First-principles data

* Zn(0001) [P6_3/mmc]/BeO(10-10) [P6_3mc]: r2SCAN+rVV10 (remark: this method failed a lab check: work of separation) work of separation 0.703 J/m²